First-principles data

GGA-PBEsol predicts that the L12 Fe<sub>3</sub>Ga(311) surface (film thickness 5.4 Å) has a vacuum work function of 4.41 eV.
DFT-LDA gives the (110) surface of YbAu2 [I4/mmm] (12.9 Å film) a vacuum work function of 3.82 eV.